First-principles data

magnesium oxide (space group Fm-3m), Au on the Mg site, lowest formation energy configuration for each q by hybrid DFT (HSE06) (remark: the supercell may bias an open shell's anisotropy; not checked against measurements) → Fermi level above EV at which the stable charge state changes between 0 and -1, for a hydrostatic volume change of -1.5% 3.475 eV, Fermi level above EV at which the stable charge state changes between 0 and -1, for a hydrostatic volume change of +1.5% 3.335 eV, charge transition level ε(0/-1) relative to the VBM at -2% biaxial strain in the (001) plane, most favorable defect orientation 3.679 eV, charge transition level ε(0/-1) relative to the VBM at +2% biaxial strain in the (001) plane, most favorable defect orientation 3.331 eV, ε(0/-1) − E_VBM for the lowest-energy orientation under [110] uniaxial stress at -1% strain 3.452 eV, ε(0/-1) − E_VBM for the lowest-energy orientation under [110] uniaxial stress at +1% strain 3.354 eV
cubic rocksalt (B1) GaN with zinc and tantalum substituting 16.7% and 8.33% of the cations, respectively, fully relaxed Ga36Zn8Ta4N48 supercell, one special quasi-random structure by HSE06 on r²SCAN+rVV10 geometries (remark: not checked against measurements) → valence-band-edge shift from the wurtzite phase, referenced to the anions -0.21 eV, conduction-band offset relative to the wurtzite phase, aligned at the anions -0.45 eV
Cu on free-standing pristine 1L h-BN under +6% biaxial strain (tensile) by rev-vdW-DF2 on r²SCAN+rVV10 geometries (remark: the same calculation in r2SCAN+rVV10 missed its lab check) → binding energy at the global-minimum site with respect to the free atom, positive if bound 0.47 eV, ETS − E_free atom for penetration through the sheet 3.64 eV
gas-phase dissociation Zn(allyl)⁺ → Zn + allyl⁺ by ωB97M-V//ωB97X-D3(BJ) (remark: not checked against measurements) → dissociation energy at 0 K 1.03 eV
rearrangement of adsorbed Ta(NH2)I to adsorbed Ta(HI)(NH) on the N-terminated (10-11) surface of ε-TaN by harmonic transition-state theory on optB88-vdW//rev-vdW-DF2 (remark: the same calculation in rev-vdW-DF2 missed its lab check on barriers) → log10(k1/s⁻¹), forward step, T = 200 °C -10.2, log10(k1/s⁻¹), forward step, T = 300 °C -5.9, log10(k1/s⁻¹), forward step, T = 400 °C -2.9, common logarithm of the rate constant of the back reaction in s⁻¹ at 300 °C 7.6
gaseous InMe2(CH2SiMe3) by PBE0-D3(BJ) → total dipole moment 0.31 D, energy of the highest-lying occupied molecular orbital -6.78 eV, calculated HOMO-LUMO energy gap 5.93 eV, E_ZPVE 544.0 kJ/mol, S° at T = 298 K 539 J/(mol K), harmonic vibrational frequency of the most intense IR band 869 1/cm
diamond cubic silicon, Ge at a substitutional site complexed with B at a substitutional site, charge -1, C3v symmetry, atom: the defect's B, with 3 Si and 1 Ge as neighbours by DFT (r2SCAN) → largest wavenumber from the one-atom partial Hessian (rest of the lattice frozen) 575 1/cm, Einstein wavenumber along the intermediate principal axis (all other atoms fixed) 574 1/cm, lowest principal Einstein frequency of the atom with the rest of the lattice held fixed 534 1/cm
monoclinic (P21/c) HfO2 with Al on 6.25% of the cation sites and compensating vacancies on 1.56% of the O sites, clamped to the polar phase's (001) plane at 0% biaxial strain, in its own lowest orientation, one quasi-random Hf30Al2O63 cell by HSE06 on r²SCAN+rVV10 geometries (remark: not checked against measurements) → total energy difference with respect to the Pca2_1 ferroelectric film -50.8 meV per formula unit
a 5-layer stack of WS2 in AbA BcB AbA BcB CbC stacking, sites lettered from the bottom, anions in capitals by optB86b-vdW (remark: not checked against measurements) → absolute VBM position (referenced to the vacuum above) -5.351 eV, energy of the conduction band bottom with the top-side vacuum level set to zero -4.241 eV
rhodium (space group Fm-3m), N interstitial, NH3 and H2 partial pressures of 1 bar each, compound formation neglected by RPBE on rescaled r²SCAN geometries (remark: the same calculation in r2SCAN missed its lab check on heats of solution) → log₁₀ solubility of N (N/host atomic ratio) at 100 °C -31.7, log₁₀ solubility of N (N/host atomic ratio) at 400 °C -17.0, log₁₀ solubility of N (N/host atomic ratio) at 800 °C -9.9
Ru(0001) (clean surface), ethanethiol adsorbed, surface cell area 1.01 nm², p = 10 Pa by transition-state theory on rev-vdW-DF2//r²SCAN+rVV10 (remark: this method missed its lab check on desorption) → base-10 logarithm of the equilibrium fractional coverage of the intact adsorbate at 250 °C, without reactions 0.0
dissociative electron attachment to gas-phase Mg(OH) giving OH⁻ and Mg by B2GP-PLYP-D3(BJ)//ωB97X-D3(BJ) (remark: not checked against measurements) → 0 K thermochemical threshold energy 1.36 eV